Relaxed structures from a DFT study of Os on Ta's site at the 1/2⟨111⟩ edge dislocation in Ta (Im-3m)

They can include metastable forms and reference structures, such as a clean host or a free molecule. Learned potentials proposed many of the starting structures, and made any amorphous part.

The defect in the dipole's cell (OsTa413), relaxed in PBEsol with the first 232 atoms held:
414
Lattice="32.7401 0 0 0.522 27.8847 -2.6796 0 0 8.0389" pbc="T T T"
Ta 25.494 17.116 -1.394
Ta 26.711 21.93 -1.378
Ta 26.803 26.438 -1.357
Ta 23.833 26.528 -1.364
Ta 3.021 26.77 -1.357
Ta 28.187 17.083 -1.33
Ta 30.885 17.22 -1.304
Ta 0.838 17.426 -1.303
Ta 29.965 21.97 -1.281
Ta 33.022 22.151 -1.322
Ta 29.767 26.477 -1.339
Ta 32.755 26.607 -1.344
Ta 24.707 19.549 -0.19
Ta 6.184 5.792 -0.051
Ta 9.29 5.956 -0.074
Ta 5.526 10.532 -0.064
Ta 27.271 0.84 -0.009
Ta 24.329 0.877 -0.025
Ta 30.217 0.892 0.003
Ta 0.45 1.016 0.001
Ta 21.366 0.99 -0.026
Ta 3.452 1.175 -0.011
Ta 24.4 5.441 -0.013
Ta 27.278 5.415 -0.011
Ta 30.16 5.448 -0.01
Ta 0.31 5.53 -0.017
Ta 21.514 5.519 -0.007
Ta 3.221 5.647 -0.031
Ta 18.609 5.633 0.006
Ta 15.654 5.775 0.022
Ta 24.496 10.09 -0.008
Ta 27.282 10.057 -0.012
Ta 30.071 10.093 -0.016
Ta 21.73 10.191 0.004
Ta 32.836 10.195 -0.029
Ta 2.827 10.346 -0.049
Ta 18.999 10.337 0.022
Ta 27.287 14.749 -0.013
Ta 24.538 14.805 -0.042
Ta 30.036 14.803 0.017
Ta 32.749 14.962 0.012
Ta 27.296 19.495 -0.019
Ta 25.784 24.198 -0.024
Ta 28.8 24.193 -0.001
Ta 31.823 24.31 0.005
Ta 2.1 24.481 -0.013
Ta 12.561 5.95 0.053
Ta 32.509 19.768 0.077
Ta 29.882 19.544 0.167
Ta 7.46 8.271 1.176
Ta 10.058 8.4 1.231
Ta 26.304 3.124 1.326
Ta 29.222 3.143 1.336
Ta 23.382 3.18 1.318
Ta 32.152 3.226 1.341
Ta 20.44 3.291 1.316
Ta 2.375 3.358 1.334
Ta 17.459 3.445 1.331
Ta 5.379 3.523 1.317
Ta 14.437 3.62 1.349
Ta 8.407 3.675 1.308
Ta 11.422 3.705 1.332
Ta 26.337 7.727 1.329
Ta 29.168 7.74 1.324
Ta 23.509 7.775 1.338
Ta 31.992 7.807 1.313
Ta 2.052 7.918 1.29
Ta 4.8 8.064 1.252
Ta 26.363 12.407 1.323
Ta 29.122 12.422 1.332
Ta 23.611 12.481 1.321
Ta 31.87 12.525 1.331
Ta 1.853 12.686 1.319
Ta 26.391 17.084 1.301
Ta 24.613 21.978 1.26
Ta 27.791 26.436 1.332
Ta 24.826 26.488 1.315
Ta 30.761 26.514 1.341
Ta 1.018 26.662 1.331
Ta 20.7 7.869 1.353
Ta 17.931 8 1.388
Ta 15.235 8.176 1.435
Ta 29.084 17.113 1.366
Ta 31.781 17.29 1.379
Ta 1.737 17.488 1.371
Ta 27.856 21.93 1.352
Ta 31.011 22.037 1.38
Ta 1.268 22.199 1.351
Ta 12.629 8.385 1.503
Ta 25.575 19.501 2.494
Ta 4.202 5.692 2.644
Ta 7.202 5.856 2.614
Ta 10.363 5.958 2.646
Ta 1.011 10.242 2.645
Ta 3.728 10.404 2.624
Ta 6.424 10.602 2.617
Ta 25.45 14.774 2.645
Ta 23.775 24.265 2.647
Ta 28.251 0.848 2.677
Ta 22.357 0.944 2.652
Ta 25.311 0.855 2.658
Ta 31.204 0.927 2.684
Ta 1.449 1.067 2.677
Ta 4.454 1.229 2.664
Ta 25.359 5.426 2.667
Ta 28.238 5.42 2.67
Ta 22.477 5.488 2.669
Ta 31.122 5.47 2.668
Ta 1.277 5.566 2.659
Ta 19.581 5.592 2.681
Ta 16.645 5.724 2.694
Ta 13.601 5.907 2.734
Ta 25.423 10.071 2.669
Ta 28.213 10.061 2.667
Ta 30.996 10.12 2.661
Ta 22.649 10.151 2.679
Ta 19.905 10.285 2.695
Ta 28.207 14.755 2.678
Ta 30.944 14.846 2.698
Ta 0.909 15.026 2.688
Ta 0.666 19.828 2.743
Ta 26.79 24.183 2.664
Ta 29.805 24.215 2.688
Ta 32.833 24.369 2.678
Ta 28.145 19.488 2.77
Ta 30.743 19.623 2.818
Ta 8.321 8.349 3.827
Ta 5.696 8.124 3.917
Ta 25.653 21.937 3.944
Ta 27.276 3.122 4.009
Ta 21.424 3.248 3.995
Ta 24.357 3.154 4
Ta 30.196 3.165 4.017
Ta 0.395 3.265 4.02
Ta 3.371 3.411 4.008
Ta 18.457 3.39 4.005
Ta 6.389 3.582 3.99
Ta 15.448 3.561 4.022
Ta 9.412 3.696 3.997
Ta 12.428 3.689 4.02
Ta 27.281 7.724 4.008
Ta 0.189 7.84 3.988
Ta 21.633 7.833 4.026
Ta 24.45 7.754 4.015
Ta 30.111 7.757 4.001
Ta 2.975 7.963 3.957
Ta 10.906 8.393 4.021
Ta 24.526 12.447 4
Ta 27.283 12.402 4.006
Ta 30.04 12.447 4.013
Ta 21.789 12.573 4.006
Ta 32.78 12.575 4.008
Ta 2.755 12.745 3.994
Ta 27.288 17.072 4.005
Ta 24.593 17.164 3.961
Ta 32.027 22.1 4.046
Ta 28.777 26.449 4.018
Ta 25.816 26.456 3.996
Ta 22.84 26.574 3.997
Ta 31.755 26.557 4.019
Ta 2.019 26.716 4.007
Ta 18.849 7.953 4.055
Ta 16.126 8.109 4.093
Ta 29.986 17.161 4.052
Ta 32.679 17.36 4.059
Ta 28.924 21.933 4.071
Ta 13.497 8.335 4.184
Ta 26.445 19.487 5.234
Ta 26.291 0.843 5.343
Ta 23.344 0.906 5.332
Ta 20.37 1.039 5.337
Ta 26.318 5.417 5.347
Ta 29.198 5.43 5.35
Ta 23.439 5.462 5.347
Ta 32.085 5.498 5.346
Ta 2.246 5.605 5.333
Ta 5.189 5.74 5.317
Ta 8.249 5.922 5.276
Ta 26.352 10.06 5.348
Ta 29.143 10.073 5.346
Ta 31.918 10.155 5.336
Ta 1.921 10.292 5.318
Ta 4.627 10.466 5.299
Ta 23.631 14.848 5.316
Ta 26.367 14.756 5.335
Ta 24.78 24.224 5.327
Ta 29.233 0.866 5.36
Ta 32.195 0.968 5.363
Ta 2.45 1.121 5.352
Ta 20.549 5.554 5.356
Ta 17.63 5.677 5.368
Ta 14.644 5.837 5.394
Ta 11.507 5.959 5.377
Ta 23.571 10.117 5.355
Ta 20.815 10.236 5.369
Ta 29.124 14.773 5.369
Ta 31.848 14.901 5.376
Ta 1.809 15.088 5.364
Ta 27.793 24.181 5.35
Ta 30.811 24.254 5.37
Ta 1.099 24.425 5.352
Ta 29.014 19.499 5.517
Ta 31.619 19.701 5.46
Ta 9.189 8.391 6.52
Ta 3.892 8.011 6.624
Ta 6.586 8.191 6.572
Ta 25.331 3.135 6.682
Ta 28.249 3.129 6.692
Ta 22.405 3.211 6.675
Ta 31.172 3.193 6.699
Ta 1.382 3.31 6.697
Ta 19.451 3.338 6.679
Ta 4.373 3.466 6.682
Ta 16.456 3.501 6.696
Ta 7.401 3.637 6.664
Ta 10.419 3.708 6.684
Ta 13.432 3.663 6.708
Ta 25.393 7.737 6.691
Ta 28.225 7.728 6.686
Ta 22.569 7.802 6.701
Ta 31.052 7.78 6.677
Ta 1.123 7.877 6.66
Ta 19.771 7.909 6.722
Ta 25.444 12.422 6.681
Ta 28.203 12.407 6.689
Ta 22.698 12.524 6.682
Ta 30.956 12.482 6.692
Ta 0.948 12.629 6.683
Ta 3.656 12.804 6.67
Ta 17.023 8.051 6.76
Ta 14.357 8.252 6.83
Ta 11.758 8.401 6.805
Ta 22.8 17.295 -1.402
Ta 20.104 17.492 -1.395
Ta 17.384 17.656 -1.381
Ta 14.644 17.759 -1.351
Ta 11.875 17.873 -1.373
Ta 23.567 22.047 -1.4
Ta 20.574 22.208 -1.375
Ta 17.651 22.328 -1.365
Ta 9.028 22.448 -1.353
Ta 11.91 22.416 -1.377
Ta 20.838 26.682 -1.353
Ta 6.019 26.92 -1.369
Ta 8.981 27.018 -1.367
Ta 3.548 17.6 -1.321
Ta 6.295 17.74 -1.338
Ta 9.078 17.822 -1.347
Ta 3.227 22.284 -1.336
Ta 6.133 22.388 -1.348
Ta 14.777 22.429 -1.344
Ta 17.84 26.845 -1.34
Ta 11.92 27.035 -1.347
Ta 14.864 26.972 -1.335
Ta 8.221 10.732 -0.057
Ta 22.076 19.776 -0.099
Ta 19.353 19.933 -0.066
Ta 13.737 20.131 -0.066
Ta 18.371 1.147 -0.014
Ta 6.457 1.333 -0.025
Ta 15.37 1.308 -0.001
Ta 9.436 1.437 -0.023
Ta 12.394 1.426 -0.001
Ta 16.3 10.522 0.037
Ta 13.612 10.725 0.035
Ta 10.918 10.82 -0.008
Ta 21.824 14.965 -0.038
Ta 2.712 15.147 0.001
Ta 19.125 15.147 -0.025
Ta 5.429 15.32 -0.011
Ta 16.416 15.316 -0.009
Ta 8.17 15.445 -0.017
Ta 10.927 15.505 -0.013
Ta 13.679 15.451 -0.004
Ta 2.494 19.927 0.039
Ta 5.287 20.05 0.012
Ta 8.111 20.131 -0.003
Ta 16.564 20.051 -0.046
Ta 10.925 20.162 0.016
Ta 22.761 24.322 -0.027
Ta 19.75 24.495 -0.007
Ta 5.08 24.622 -0.025
Ta 16.783 24.638 0.005
Ta 8.021 24.72 -0.024
Ta 10.943 24.746 -0.018
Ta 13.848 24.72 -0.005
Ta 20.882 12.627 1.331
Ta 18.176 12.8 1.345
Ta 4.557 12.867 1.307
Ta 7.264 13.047 1.298
Ta 10.002 13.137 1.316
Ta 23.694 17.225 1.28
Ta 21.002 17.431 1.281
Ta 18.293 17.605 1.297
Ta 15.55 17.745 1.314
Ta 7.219 17.773 1.339
Ta 10.003 17.835 1.332
Ta 12.785 17.829 1.327
Ta 21.559 22.16 1.301
Ta 4.198 22.323 1.338
Ta 18.616 22.291 1.313
Ta 7.099 22.416 1.331
Ta 12.85 22.444 1.329
Ta 15.719 22.39 1.325
Ta 9.983 22.46 1.328
Ta 21.838 26.625 1.323
Ta 4.024 26.822 1.318
Ta 18.835 26.789 1.336
Ta 15.851 26.938 1.348
Ta 7.011 26.96 1.311
Ta 9.961 27.037 1.316
Ta 12.899 27.023 1.338
Ta 15.477 12.986 1.359
Ta 12.756 13.124 1.351
Ta 4.459 17.651 1.352
Ta 9.123 10.779 2.63
Ta 22.725 14.903 2.638
Ta 20.023 15.091 2.65
Ta 22.968 19.709 2.558
Ta 20.267 19.886 2.604
Ta 17.493 20.015 2.643
Ta 14.7 20.109 2.631
Ta 19.371 1.093 2.662
Ta 16.369 1.256 2.674
Ta 7.451 1.375 2.654
Ta 10.421 1.45 2.664
Ta 13.384 1.395 2.68
Ta 17.198 10.457 2.713
Ta 14.509 10.663 2.716
Ta 11.816 10.807 2.696
Ta 3.615 15.207 2.677
Ta 17.318 15.262 2.666
Ta 6.337 15.367 2.665
Ta 14.591 15.424 2.677
Ta 9.083 15.468 2.662
Ta 11.844 15.493 2.673
Ta 3.418 19.972 2.707
Ta 6.221 20.083 2.69
Ta 9.05 20.148 2.689
Ta 11.891 20.157 2.715
Ta 20.747 24.437 2.665
Ta 3.099 24.532 2.662
Ta 17.763 24.591 2.682
Ta 6.061 24.663 2.654
Ta 8.99 24.746 2.656
Ta 11.91 24.75 2.67
Ta 14.817 24.688 2.682
Ta 19.077 12.742 4.021
Ta 5.456 12.931 3.983
Ta 16.377 12.925 4.034
Ta 8.171 13.087 3.979
Ta 10.921 13.147 4.008
Ta 13.666 13.092 4.037
Ta 21.901 17.365 3.958
Ta 2.64 17.546 4.045
Ta 19.201 17.553 3.971
Ta 5.374 17.696 4.027
Ta 16.462 17.701 3.989
Ta 8.144 17.801 4.02
Ta 10.917 17.822 4.001
Ta 13.692 17.842 4.026
Ta 22.554 22.109 3.972
Ta 2.252 22.243 4.027
Ta 19.591 22.249 3.988
Ta 5.165 22.36 4.014
Ta 8.058 22.437 4.012
Ta 13.788 22.393 4.034
Ta 16.676 22.357 4.002
Ta 10.922 22.478 3.999
Ta 19.836 26.734 4.011
Ta 5.022 26.874 3.994
Ta 16.841 26.89 4.024
Ta 7.994 26.998 3.992
Ta 10.941 27.04 4.004
Ta 13.881 27.001 4.021
Ta 23.844 19.631 5.202
Ta 17.371 1.202 5.35
Ta 5.457 1.283 5.338
Ta 8.446 1.411 5.334
Ta 7.321 10.673 5.3
Ta 10.021 10.809 5.326
Ta 20.924 15.029 5.325
Ta 18.221 15.208 5.338
Ta 7.255 15.413 5.344
Ta 10.009 15.49 5.347
Ta 21.177 19.835 5.272
Ta 18.418 19.976 5.309
Os 12.814 20.145 5.345
Ta 15.58 20.08 5.328
Ta 21.752 24.383 5.338
Ta 4.092 24.579 5.338
Ta 7.045 24.693 5.336
Ta 9.971 24.748 5.343
Ta 11.408 1.446 5.354
Ta 14.377 1.355 5.36
Ta 18.097 10.395 5.388
Ta 15.403 10.592 5.397
Ta 12.712 10.775 5.39
Ta 4.52 15.264 5.353
Ta 15.504 15.37 5.352
Ta 12.763 15.483 5.354
Ta 1.577 19.88 5.411
Ta 4.351 20.014 5.377
Ta 7.174 20.11 5.362
Ta 10.04 20.155 5.356
Ta 18.751 24.543 5.356
Ta 12.878 24.732 5.352
Ta 15.793 24.664 5.359
Ta 19.98 12.683 6.694
Ta 17.278 12.859 6.708
Ta 6.359 12.994 6.659
Ta 14.574 13.046 6.719
Ta 9.086 13.121 6.665
Ta 11.84 13.142 6.7

The defect in the perfect supercell (OsTa215), relaxed in PBEsol with the first 40 atoms held:
216
Lattice="22.7373 0 0 11.3687 20.8855 4.0194 0 0 8.0389" pbc="T T T"
Ta 14.211 0 0
Ta 15.158 0 2.68
Ta 15.158 9.283 2.68
Ta 9.474 13.924 2.68
Ta 12.316 13.924 2.68
Ta 15.158 13.924 2.68
Ta 18 13.924 2.68
Ta 14.211 2.321 4.019
Ta 14.211 6.962 4.019
Ta 14.211 11.603 4.019
Ta 22.737 16.244 4.019
Ta 25.58 16.244 4.019
Ta 28.422 16.244 4.019
Ta 13.263 0 5.359
Ta 13.263 9.283 5.359
Ta 10.421 13.924 5.359
Ta 13.263 13.924 5.359
Ta 16.106 13.924 5.359
Ta 18.948 13.924 5.359
Ta 24.632 18.565 5.359
Ta 27.474 18.565 5.359
Ta 12.316 11.603 6.699
Ta 15.158 11.603 6.699
Ta 20.843 16.244 6.699
Ta 23.685 16.244 6.699
Ta 26.527 16.244 6.699
Ta 29.369 16.244 6.699
Ta 14.211 9.283 8.039
Ta 11.369 13.924 8.039
Ta 14.211 13.924 8.039
Ta 17.053 13.924 8.039
Ta 25.58 18.565 8.039
Ta 13.263 11.603 9.379
Ta 16.106 11.603 9.379
Ta 21.79 16.244 9.379
Ta 24.632 16.244 9.379
Ta 27.474 16.244 9.379
Ta 30.316 16.244 9.379
Ta 23.685 18.565 10.719
Ta 26.527 18.565 10.719
Ta 17.056 0.002 0.001
Ta 19.901 0.005 0.001
Ta 7.571 2.324 1.335
Ta 10.416 2.321 1.338
Ta 13.263 2.322 1.338
Ta 16.108 2.321 1.34
Ta 18.955 2.326 1.341
Ta 21.806 2.329 1.34
Ta 1.914 2.37 1.317
Ta 4.744 6.968 1.346
Ta 13.263 6.961 1.339
Ta 16.108 6.961 1.341
Ta 18.955 6.958 1.341
Ta 21.805 6.955 1.339
Ta 4.745 2.312 1.35
Ta 3.771 4.641 2.634
Ta 0.953 0.018 2.676
Ta 3.785 0.013 2.68
Ta 6.631 0 2.683
Ta 9.472 0 2.68
Ta 12.315 0.001 2.679
Ta 18.004 0.003 2.679
Ta 20.848 0.003 2.678
Ta 6.621 4.64 2.665
Ta 9.468 4.641 2.673
Ta 12.313 4.641 2.678
Ta 15.159 4.642 2.679
Ta 18.009 4.642 2.683
Ta 20.857 4.641 2.679
Ta 23.683 4.64 2.704
Ta 6.631 9.282 2.682
Ta 9.472 9.282 2.68
Ta 12.314 9.281 2.68
Ta 18.004 9.281 2.679
Ta 20.848 9.28 2.678
Ta 23.692 9.263 2.674
Ta 26.526 9.27 2.679
Ta 23.686 13.921 2.68
Ta 26.527 13.919 2.679
Ta 29.367 13.921 2.681
Ta 2.842 2.336 4.02
Ta 5.674 2.329 4.02
Ta 8.517 2.323 4.017
Ta 11.364 2.322 4.018
Ta 17.058 2.323 4.02
Ta 19.905 2.324 4.022
Ta 22.747 2.329 4.02
Ta 25.58 6.947 4.018
Ta 5.675 6.954 4.018
Ta 8.516 6.958 4.017
Ta 11.364 6.96 4.019
Ta 17.057 6.961 4.02
Ta 19.905 6.959 4.022
Ta 22.747 6.954 4.019
Ta 8.523 11.601 4.02
Ta 11.367 11.602 4.02
Ta 17.054 11.603 4.019
Ta 19.898 11.601 4.019
Ta 22.739 11.6 4.016
Ta 25.58 11.594 4.019
Ta 28.42 11.6 4.021
Ta 11.369 16.247 4.018
Ta 14.21 16.249 4.019
Ta 17.051 16.247 4.02
Ta 19.894 16.245 4.02
Ta 31.264 16.245 4.019
Ta 4.738 4.642 5.334
Ta 1.895 0.012 5.359
Ta 4.729 0.02 5.364
Ta 7.574 0.002 5.361
Ta 10.418 0.002 5.359
Ta 16.107 0.002 5.359
Ta 18.949 0.001 5.359
Ta 21.79 0 5.356
Ta 7.564 4.641 5.359
Ta 10.413 4.64 5.356
Ta 13.262 4.641 5.359
Ta 16.108 4.642 5.36
Ta 18.953 4.642 5.365
Ta 21.801 4.643 5.374
Ta 24.651 4.642 5.404
Ta 7.573 9.279 5.36
Ta 10.417 9.279 5.36
Ta 16.107 9.282 5.36
Ta 18.949 9.282 5.359
Ta 21.79 9.282 5.355
Ta 24.636 9.269 5.358
Ta 27.469 9.264 5.362
Ta 7.579 13.924 5.359
Ta 21.792 13.922 5.358
Ta 24.633 13.92 5.36
Ta 27.474 13.92 5.359
Ta 10.424 18.569 5.358
Ta 13.264 18.575 5.359
Ta 16.104 18.573 5.361
Ta 18.947 18.565 5.361
Ta 21.789 18.566 5.359
Ta 30.318 18.567 5.359
Ta 6.616 2.328 6.699
Ta 9.466 2.324 6.697
Ta 12.313 2.321 6.698
Ta 15.158 2.322 6.699
Ta 18.006 2.322 6.7
Ta 20.851 2.326 6.704
Ta 23.677 2.314 6.691
Ta 3.769 2.371 6.724
Ta 3.77 6.913 6.721
Ta 6.615 6.953 6.698
Ta 9.466 6.957 6.697
Ta 12.313 6.961 6.698
Ta 15.159 6.961 6.7
Ta 18.005 6.961 6.701
Ta 20.85 6.958 6.704
Ta 23.677 6.97 6.688
Ta 6.629 11.599 6.7
Ta 9.472 11.601 6.699
Ta 18.001 11.602 6.699
Ta 20.844 11.603 6.697
Ta 23.687 11.594 6.698
Ta 26.526 11.593 6.699
Ta 9.474 16.244 6.699
Ta 12.316 16.248 6.699
Ta 15.157 16.248 6.698
Ta 17.999 16.246 6.7
Ta 0.006 0.01 8.039
Ta 2.841 0.019 8.039
Ta 5.676 0.009 8.039
Ta 8.521 0.004 8.039
Ta 11.367 0.002 8.037
Os 2.841 4.64 8.038
Ta 5.625 4.64 8.035
Ta 8.507 4.64 8.036
Ta 11.363 4.641 8.037
Ta 14.211 4.641 8.039
Ta 17.058 4.642 8.04
Ta 19.914 4.642 8.041
Ta 22.796 4.642 8.043
Ta 5.678 9.272 8.038
Ta 8.521 9.277 8.038
Ta 11.366 9.28 8.038
Ta 17.055 9.281 8.04
Ta 19.9 9.279 8.039
Ta 22.745 9.273 8.038
Ta 25.58 9.263 8.038
Ta 8.526 13.923 8.039
Ta 19.896 13.922 8.039
Ta 22.739 13.921 8.038
Ta 25.58 13.919 8.039
Ta 28.421 13.921 8.04
Ta 11.37 18.568 8.036
Ta 14.21 18.574 8.038
Ta 17.051 18.568 8.042
Ta 19.892 18.567 8.039
Ta 22.736 18.565 8.039
Ta 28.423 18.566 8.038
Ta 31.267 18.567 8.039
Ta 24.653 6.911 9.354
Ta 7.571 6.957 9.373
Ta 10.416 6.96 9.377
Ta 7.579 11.603 9.378
Ta 10.421 11.602 9.379
Ta 18.95 11.601 9.379
Ta 21.794 11.598 9.376
Ta 24.633 11.593 9.379
Ta 27.473 11.594 9.379
Ta 10.423 16.246 9.378
Ta 13.264 16.248 9.379
Ta 16.104 16.247 9.379
Ta 18.947 16.244 9.379
Ta 20.843 13.924 10.718
Ta 12.317 18.573 10.717
Ta 15.157 18.575 10.718
Ta 17.997 18.569 10.721
Ta 20.84 18.567 10.718
Ta 29.369 18.566 10.718
Ta 32.212 18.565 10.719
